According to harmonic transition-state theory on rev-vdW-DF2, the reaction SiHCl3* → SiHCl2* + Cl* on Si-terminated tetragonal WSi2(112) precovered with 6.4 Br per nm² (1.24 nm² cell) (remark: this method missed its lab check on clean surfaces' barriers; the layer has a lower arrangement that the search missed; the barrier may be too high, as the path starts above the reactants' lowest state; the surface itself rearranges; the layer rearranges into a higher form than its reference, and a lower one may exist) has a log10 of the reactive sticking coefficient at 300 °C, neglecting site blocking by the layer of -19.0.
According to transition-state theory on rev-vdW-DF2//r2SCAN+rVV10, the reaction O-H* + WF6 → O-WF5* + HF (first ligand exchange) on GaN(0001), with OH on three in four of the top Ga atoms and H2O on the rest (1.05 nm² cell) (remark: r2SCAN+rVV10 missed its lab check on barriers; a higher saddle may lie on the way; other bonds change too; the polar slab has an unscreened field) has a lg(r/s⁻¹) per free surface site, gas → TS, 1 Torr, 200 °C of 3.3, a lg(r/s⁻¹) per free surface site, gas → TS, 1 Torr, 300 °C of 2.7, a lg(r/s⁻¹) per free surface site, gas → TS, 1 Torr, 400 °C of 2.4, a log10(k/s⁻¹) from the adsorbed state at 100 °C of 1.1, a log10(k/s⁻¹) from the adsorbed state at 200 °C of 3.8 and a log10(k/s⁻¹) from the adsorbed state at 300 °C of 5.6.
According to r2SCAN+rVV10 with HSE06 band edges, the point defect W_i in stibnite Sb2S3 (#62) (remark: a lower state may be missing; unreliable, as a larger cell changes the relaxation energy greatly) has a Franck-Condon shift d_FC for capture of an electron by a center of charge +5 of 0.16 eV and an average vibrational quantum for electron capture by a centre of charge +5 of 29 meV.
At the r2SCAN+rVV10 on rev-vdW-DF2 geometries level, an ordered monolayer of the carboxylic acid C7H6O2 (R-COOH → RCOO* + ½ H2, R = phenyl) on clean Ti(0001) (surface density 3.37 molecules per nm², 1 in each cell) (remark: not checked against measurements; r2SCAN+rVV10's magnetism here may be an artefact; a carboxylate has bent over, and binds through its carbon too; without spin, though the layer may be magnetic) shows a grafting energy per molecule from the vapour onto the ungrafted surface (favourable when negative) of -5.75 eV.
At the DD-r2SCAN level, H_i-Zn_Al in α-Al2O3 (#167) (spin magnetic moments of 1 and 0 μB in charge states +1 and 0, respectively) shows a configuration coordinate displacement ΔQ for the +1/0 transition of 2.47 amu^½ Å and a max. atomic displacement, +1/0 of 0.23 Å.
At the r2SCAN level, the point defect Ge_P in zinc blende GaP (charge -1, atom: Ga with 1 Ge at 2.37 Å and 3 P at 2.37 Å, 2.4 Å from the defect) shows a ground-state Bader charge of Ga of 0.64 e and a Δq_Bader(Ga) relative to the pristine bulk of -0.16 e.
According to B3LYP-D4/C-PCM, the first intermediate in the aqueous cleavage of the Ti-O bond of TiF3-OSi(OH)3 (a cluster model of a silicate of Ti) by HCl (3 further explicit waters, etchant at 1 mol/L, its parts already together, a path on which the metal first binds the new group; at this point: with the bond whole and a new group other than water on the metal) has a Ti–O distance to the leaving group of 1.812 Å, a new-bond length d(Ti–Cl) of 2.535 Å and an entering group–reaction centre–leaving group bond angle of 89 deg.
At the rev-vdW-DF2 level, the band of the symmetric C-H stretch of CH3 bonded to Al (one mode per cell) at the reacting site after the step AlMe2* → AlMe* + Me* (earlier: AlMe3 monomer dissociates at its bond to Me) on bare surface of amorphous InGaZnO4 (1.2 nm² surface cell) (remark: such values missed their lab check in r2SCAN+rVV10; one small patch, and a learned potential made the glass; the product may have lower forms) shows a band position (harmonic approximation) of 2928 cm^-1.
According to HSE06, H_i-Si_N in β-Si3N4 (N sublattice position coordinated by 3 Si atoms, mean separation 1.74 Å, total spin magnetization 1 μB (charge state +1), 0 μB (charge state 0)) (remark: one charge is never the lowest (negative U); such barriers missed their lab check, and real ones can be far lower) has a Marcus barrier for electron capture in charge state +1 of 1.89 eV and a Marcus activation energy for hole capture by the defect in charge state 0 of 0.00 eV.
At the optB86b-vdW on r2SCAN geometries level, Zn migration by the vacancy mechanism in TiSi2 (Cmcm) (on Si's site, paired with a vacancy of Si, axes a < c < b, rich limits set by the pure elements or spontaneous vacancies, ignoring other compounds) (remark: the same calculation in r2SCAN missed its lab check; diffusion in real samples may be far faster) shows a Ti-rich activation energy for diffusion via equilibrium vacancies of 0.82 eV and a Si-rich activation energy for diffusion via equilibrium vacancies of 1.67 eV.
At the DD-r2SCAN level, As_Si-Al_Si in α-quartz SiO2 (spin magnetic moments of 1 and 0 μB in charge states -1 and -2, respectively) (remark: one charge is never the lowest (negative U); the pair isn't bound at some charges) shows a configuration coordinate displacement ΔQ for the -1/-2 transition of 3.02 amu^½ Å and a max. atomic displacement, -1/-2 of 0.27 Å.
At the RPBE on rescaled rev-vdW-DF2 geometries level, Ru(10-11) with one top-layer Ru atom replaced by Mn (remark: the same calculation in rev-vdW-DF2 missed its lab check on pure metals) shows a substitution energy E_sub (references: gas-phase Mn atom, bulk solid Ru) of -3.61 eV and an impurity segregation energy, E(this site) − E(same site type 4.4 Å deep) of -0.40 eV.
According to LAK with a full core hole on r2SCAN geometries, an O atom (neighbours Zn at 2.04 Å (which has 5 O), In at 2.07 Å (4 O), In at 2.12 Å (5 O), Zn at 2.14 Å (5 O); 2.73 Å from the defect) at an O vacancy (charge 0; the missing O was bonded to 2 In and 1 Zn; nearest metals In at 1.7 Å, In at 2.2 Å, Zn at 2.4 Å, In at 3.0 Å and In at 3.1 Å) in amorphous In-Ga-Zn-O (In:Ga:Zn = 2:1:3) (spectral broadening 1 eV, measured ZnO peak used as the energy calibration standard) (remark: not checked against measurements; a learned potential made the glass) has an absolute height of the 1st of 4 peaks in the oxygen K-edge absorption spectrum of 0.80 Mb, an O K-edge XAS intensity at the top of peak 2 of 4 (as a cross section) of 0.67 Mb, an O K-edge XANES intensity at the top of peak 3 of 4 (as a cross section) of 0.71 Mb and a photoabsorption cross-section σ at O K-edge peak 4 of 4 of 0.49 Mb.
At the HSE06 level, N on O's site near the interface of amorphous Al2O3 on amorphous InGaZnO4 (2.6 Å into the amorphous Al2O3 from interface 2, at a site bonded to 2 Al) (remark: one site in one model; its depth differs with its charge) shows a net magnetic moment (spin only) in charge state +4 of 1 μB, a d_min of the N atom (bond to O, q = +4) of 1.320 Å, a net atomic charge on the N atom from IAO population analysis, charge state +4 of 0.13 e and a Hirshfeld spin moment of the N atom carrying the most spin, charge state +4 of 0.63 μB.
At the PBEsol level, the band of the bend of CH bonded to two C (the 5th highest in wavenumber of 6 such; 3 modes per cell) at the reacting site after the step RuCp2 → Ru(C5H5)* + C5H5* on clean Al(111) (1.1 nm² surface cell) (remark: not checked against measurements; the product may have lower forms) shows an IR intensity per cell with the field normal to the surface of 0.6 km/mol.
According to r2SCAN on r2SCAN+rVV10 geometries, a surface O atom (bonded to Ti, and to Ti of the adsorbate; accepting an H bond from O; level with the adsorbate-free surface's top heavy atom; one of 2 alike) beside the adsorbed product of the step O-H* + O-Ti(C5Me5)(OMe)2* → (O)2Ti(C5Me5)(OMe)* + MeOH (earlier: Ti(C5Me5)(OMe)3 binds at O-H and loses OMe as MeOH) on hydroxylated anatase TiO2(001) at a terminal OH coverage of 4.7 nm⁻² (adsorbed at an areal density of 0.78/nm²) (remark: the real surface's full reconstruction is left out; the product may have lower forms) has a ground-state Bader charge of O of -1.15 e and an O Bader charge (core-hole state, incl. hole charge) of -0.73 e.
At the r2SCAN ΔSCF on r2SCAN+rVV10 geometries level, a surface Si atom (bonded to Si and 2 Ge, and to F of the adsorbate; 0.4 Å below the adsorbate-free surface's top heavy atom; one of 2 alike) beside reacted XeF2 (split into Xe (with no bond to the surface) and 2 × F (on Si)) on bare Si0.5Ge0.5(100), with buckled dimers (p(2×2)) (coverage 0.82 per nm²) (remark: its lab check passed, but had no case like this; one random arrangement of the alloy; other products may be lower) shows a binding energy E_b of the silicon 2p3/2 level with respect to the vacuum level of the surface without adsorbates (calibrated to one measured line) of 104.98 eV, a ΔBE(Si 2p3/2) vs. the substrate peak of 0.77 eV, an initial-state part of BE(Si 2p3/2) − BE(substrate Si 2p3/2) of 0.45 eV and a Si 2p3/2 XPS shift due to final-state effects, measured from the substrate's own peak of 0.32 eV.
According to binary-encounter-Bethe (BEB) theory on G0W0 levels//ωB97X-D3(BJ), gaseous MoH(CO)3 (name: tricarbonylhydridomolybdenum) (remark: not checked against measurements) has an electron collisional ionisation rate coefficient in a Maxwellian plasma with kT_e = 2 eV of 7.1e-16 m³/s, an electron collisional ionisation rate coefficient in a Maxwellian plasma with kT_e = 3 eV of 4.4e-15 m³/s, an electron collisional ionisation rate coefficient in a Maxwellian plasma with kT_e = 5 eV of 2.4e-14 m³/s and an electron collisional ionisation rate coefficient in a Maxwellian plasma with kT_e = 10 eV of 1.1e-13 m³/s.
At the r2SCAN level, Cu_i-In_Hf in baddeleyite-type HfO2 (defect charge of 0) shows a QTAIM charge of a single O atom 1.8 Å away from the defect centre of -1.33 e, an O Bader charge (mean of 2 atoms, 1.9 Å from defect centre) of -1.29 e, a QTAIM charge of a single O atom 2.4 Å away from the defect centre of -1.34 e, a QTAIM charge of a single O atom 2.9 Å away from the defect centre of -1.29 e, an O Bader charge (mean of 3 atoms, 3.0 Å from defect centre) of -1.31 e and a QTAIM charge of a single Hf atom 3.0 Å away from the defect centre of 2.64 e.
According to TASK, O substituting for N near the interface of Al2O3 on GaN(0001) (depth 4.1 Å in the GaN, Ga-polar (0001) face against Al2O3, interface 1) (remark: one site in one model; shallow levels aren't counted) has a stable charge state q for E_F anywhere in the GaN band gap of 1 e.
According to r2SCAN, an O atom (bonded to 3 In and 1 Ga; to 2 In and 1 Ga without the defect; 3.84 Å from the defect) at interstitial H (charge -1; as a hydroxyl; nearest metals In at 2.4 Å, Ga at 2.6 Å, In at 2.8 Å, Ga at 3.1 Å and Ga at 3.3 Å) in indium gallium oxide (amorphous, 1 In per 1 Ga) (remark: such values missed their lab check; a learned potential made the glass; metals trap two of the electrons, and in HSE06 such forms are almost never as stable as charge +1) has a ¹⁷O quadrupole coupling constant (C_Q) of 2.73 MHz and an electric field gradient asymmetry parameter of 0.17.
At the HSE06 level, Sr on Zr's site in PbZrO3 (Pbam) shows a d_NN(Sr–O) at q = 0 of 2.33 Å, a strontium displacement from the lattice site in the 0 charge state of 0.24 Å, a d_NN(Sr–O) at q = -2 of 2.32 Å and a strontium displacement from the lattice site in the -2 charge state of 0.16 Å.
At the r2SCAN level, substitutional Au on the Si site with added H near the SiO2/Si(001) interface (Si side of interface 1, d = 3.6 Å) (remark: one site in one model; not checked against measurements) shows a thermodynamic transition level ε(0/-1) relative to the Si valence band maximum of 0.64 eV.
At the rev-vdW-DF2 level, the reaction Zr(CH3O)(MeCp)2(CH3)* → Zr(MeCp)2(CH3)* + CH3O* on Al-terminated D023-ZrAl3(110) (remark: this method missed its lab check; the barrier may be too low, as DFT didn't follow the whole path) shows a barrier height from the adsorbed reactant to the transition state of 0.91 eV and a saddle-point energy with respect to the gaseous reactant of -0.40 eV.
At the r2SCAN ΔSCF level, Ge_Y-Ge_Y in C-type Y2O3 (charge 0, on the Y site with 6 O at 2.25 to 2.33 Å and the Y site with 6 O at 2.28 Å, atom: Ge with 3 O at 1.91 to 2.04 Å, part of the defect) (remark: such values missed their lab check) shows a Ge 2p core-level binding energy shift relative to substitutional Ge on the Y site in charge state +1 of -1.76 eV, a Ge 2p initial-state CLS vs. Ge_Y (q = +1) of -1.64 eV and a final-state component of the Ge 2p CLS (vs. Ge_Y with q = +1) of -0.12 eV.
At the LC-ωPBE-D3(BJ)/SMD//B3LYP-D4 level, aqueous-phase scission of the silicon–oxygen bond in Si(OH)2F-OSiH3 (a molecular model for SiO2) by the HF2⁻ ion (with 1 more explicit water and 1 M etchant, adduct-forming associative path) (remark: this method missed its lab check; with so few waters the barrier may be far off) shows an activation free energy at 25 °C (largest rise from the reactants or any earlier minimum) of 40.0 kJ mol⁻¹ and a log10 of the Eyring rate constant per bond (s⁻¹) at 25 °C and 1 M etchant of 5.8.
According to binary-encounter-Bethe (BEB) theory on G0W0 levels//ωB97X-D3(BJ), gaseous Ir(EtCp) (name: (ethylcyclopentadienyl)iridium) (remark: not checked against measurements) has a σ_ion (total, electron impact, 50 eV) of 26.6 Å², a σ_ion (total, electron impact, 70 eV) of 27.5 Å², a σ_ion (total, electron impact, 100 eV) of 26.3 Å², a σ_ion (total, electron impact, 200 eV) of 20.5 Å², a σ_ion (total, electron impact, 500 eV) of 11.9 Å² and a σ_ion (total, electron impact, 1000 eV) of 7.18 Å².
According to HISS, P_Si-P_C in 4H-SiC (hexagonal C site plus cubic (k) Si site, M(q = +2) = 0 μ_B, M(q = +1) = 1 μ_B) (remark: one charge is never the lowest (negative U); the pair isn't bound at some charges) has a configuration coordinate displacement ΔQ for the +2/+1 transition of 1.47 amu^½ Å and a max. atomic displacement, +2/+1 of 0.22 Å.
At the r2SCAN level, the point defect F_i in Ga3AlP4 (#215) (ordered alloy) shows a d_NN(F–P) at q = +1 of 1.75 Å.
At the r2SCAN level, an O atom (bonded to 1 In and 2 Ga at 1.83 to 2.19 Å) in amorphous In-Ga-Zn-O (In:Ga:Zn = 2:3:1) (sample 8, generated by quenching, no defect introduced) (remark: such values missed their lab check; a learned potential made the glass) shows a ¹⁷O quadrupole coupling constant (C_Q) of 5.22 MHz and an electric field gradient asymmetry parameter of 0.29.
At the r2SCAN molecular dynamics level, the recoil ejection of MoF from the surface of F-modified Mo(110) (3.6 F nm⁻² added to the bare surface) (MoF incl. shared ligands, outward surface-normal recoil of 9.093 eV (one trajectory), 10 Mo-Mo and 2 F-Mo surface bonds, Mo 1.43 Å below the top atom, 0.84 nm² cell, 0 K) shows a force pulling the MoF fragment back toward the surface at 14.61 fs of 3.61 eV/Å, a force pulling the MoF fragment back toward the surface at 29.61 fs of 3.32 eV/Å, a force pulling the MoF fragment back toward the surface at 46.19 fs of 2.24 eV/Å, a force pulling the MoF fragment back toward the surface at 64.3 fs of 2.22 eV/Å, a force pulling the MoF fragment back toward the surface at 85.42 fs of 2.07 eV/Å and a force pulling the MoF fragment back toward the surface at 114.84 fs of 1.53 eV/Å.
At the HSE06 on r2SCAN geometries level, a Ga atom (bonded to 4 O at 1.79 to 2.00 Å) in amorphous In-Ga-Zn-O (In:Ga:Zn = 1:4:1) (sample 3, generated by quenching, no defect introduced) (remark: such values missed their lab check; a learned potential made the glass) shows a C_Q(⁷¹Ga) of 29.3 MHz.